Simulation summary

Formula	Space group	Case	Functional	Remark	Result	measured
Tc4Os4CN	P-6m2	-	DFT (r2SCAN)	-	net spin moment 0.00 μB/atom	-
MoO3	P63/mcm	-	r²SCAN+U	without LO-TO splitting	highest-frequency Γ mode without LO–TO splitting 1019 cm^-1	MoO3 (Pnma): highest zone-centre phonon 1004 cm⁻¹ (298 K, b_u Mo-O stretch, infrared)
ScHf5C6	P4/mmm	-	DFT (r2SCAN)	-	logarithmically averaged phonon energy ħω_log 39.2 meV; λ⟨ω²⟩ (r2SCAN) 553 meV²	-
Hf4TaN5	I4/m	-	DFT (r2SCAN)	-	density 14.07 g/cm^3; formation energy with respect to competing phases 97 meV per atom; energy of cohesion 7.44 eV/atom; DOS at EF 0.22 per eV per atom	-
VW4Mo4(001)	Fmmm	-	DFT (r2SCAN)	-	surface energy 3.14 J/m^2	-
Y6IrO12	R-3	-	DFT (r2SCAN)	-	bulk elastic modulus 155 GPa	-
La3Lu5Pd4	Pm	-	DFT (r2SCAN)	-	atomic volume 25.6 Å^3/atom	-
HfTiNb4O8N4	Pc	-	r²SCAN with the gap of HSE06, with independent particles	-	film extinction coefficient at 532 nm 0.00; Re(ñ) of the film at 532 nm 2.89	-
ZnSnO2	C2/m	-	Boltzmann equation in r²SCAN	-	wave-like tunneling fraction of the lattice thermal conductivity at 300 K from the Boltzmann transport equation with r2SCAN 16.35 %; κL anisotropy (max/min) at 300 K from the r²SCAN phonon BTE 4.15; κ_lat along the lowest-conductivity axis (T = 300 K, BTE, r²SCAN) 0.80 W/mK; mean fractional phonon linewidth at T = 300 K from r²SCAN Boltzmann transport calculations 4.50 %; Tr(κL)/3 at 300 K from DFT (r2SCAN) and the Boltzmann transport equation 2.03 W/mK	-
Ge2Te3	P-31m	-	r²SCAN+rVV10	-	G-modulus 13 GPa; Young's modulus (Y) 35 GPa	-
Cs2TlSc(BO3)2	P21	(001) surface	DFT (r2SCAN)	-	valence band maximum below the vacuum level 4.48 eV	-
hexagonal antiperovskite Ba3SbN	P63/mmc	-	hybrid DFT (HSE06)	-	calculated direct band gap 1.43 eV	-
MnFeB6	P-6m2	-	DFT (r2SCAN)	-	density 4.94 g/cm^3; formation energy with respect to competing phases 106 meV per atom; energy of cohesion 5.74 eV/atom; DOS at EF 0.31 per eV per atom	-
CaMgSi	Pnma	-	Meep, on r²SCAN with the gap of HSE06	-	WGP ER (λ = 365 nm) 34.0 dB; TM transmittance of the wire-grid polarizer at 365 nm 67 %	-
ScCu3Al2	P63/mmc	-	DFT (r2SCAN)	-	atomic volume 14.5 Å^3/atom	-
MgGa2SiAs4	I-4	wavelength: 670, thickness: 2500, diameter: 30, bias: 5, gap: HSE06, bands: semilocal	AMSET (on r²SCAN's bands)	-	electron mobility in the photodiode 1448.7 cm2/V·s; mobility μp of holes in the photodiode material 216.6 cm2/V·s	-
Cu2AgSnP7	P21	-	DFT (r2SCAN)	-	lattice thermal conductivity along the most conductive direction at 300 K (BTE, r2SCAN) 2.21 W/mK	-
Lu2CdO4	Fd-3m	-	DFT (r2SCAN)	-	density 8.54 g/cm^3; formation energy with respect to competing phases 52 meV per atom; energy of cohesion 6.08 eV/atom	-
Mn2Sb2S5	C2/m	-	PBEsol+U, on the structure from r²SCAN+rVV10, of the electrons alone, at long wavelengths	-	refractive index 3.973; double refraction 1.444	-
Cs2RbGaOS2	P21/c	-	DFT (r2SCAN)	-	density 3.96 g/cm^3; formation energy with respect to competing phases 0 meV per atom; energy of cohesion 3.46 eV/atom	-
Ba2Re6S11	R-3c	-	Meep, on r²SCAN with the gap of HSE06	-	WGP ER (λ = 193 nm) 27.8 dB; TM transmittance of the wire-grid polarizer at 193 nm 29 %	-
Ba2InSb3Te	Cm	-	DFT (r2SCAN)	-	bulk elastic modulus 34 GPa	-
Na2Zn9Al8	P63/mmc	-	DFT (r2SCAN)	-	density 4.50 g/cm^3; formation energy with respect to competing phases 48 meV per atom; energy of cohesion 2.33 eV/atom; DOS at EF 0.28 per eV per atom	-
Ir2Al3(015)	Immm	-	DFT (r2SCAN)	-	surface energy 1.70 J/m^2	-
MnTe5	Cmmm	-	r²SCAN+rVV10	-	net spin moment 0.00 μB/atom	-
MgCdInAsSe2(10-10)	P3m1	-	DFT (r2SCAN)	-	surface energy 0.62 J/m^2	-
Sc2ZrC4	P4/mmm	-	DFT-PBEsol	-	density 4.66 g/cm^3; formation energy with respect to competing phases 1 meV per atom; DOS at EF 0.35 per eV per atom	-
(SF3)(BF4)	P31	(01-13) face	r²SCAN+rVV10	perhaps lowered by a distortion	surface energy 0.19 J/m^2	-
Cu2Al3	P63/mmc	-	DFT (r2SCAN)	-	net spin moment 0.00 μB/atom	-
TiNbO4	C2/m	-	r²SCAN+U	-	density 5.10 g/cm^3; formation energy with respect to competing phases 29 meV per atom	-
MgAl2Zr7N11	Cm	-	DFT-PBEsol	-	density 5.69 g/cm^3; formation energy with respect to competing phases 61 meV per atom; DOS at EF 0.19 per eV per atom	-
MgO	Fm-3m	temperature: 300, grain: 20	Boltzmann equation in PET-OMat, on a structure that the potential relaxed and DFT didn't	-	direction-averaged κL for 20 nm grains at 300 K from the phonon BTE with an MLIP 17.01 W/mK	-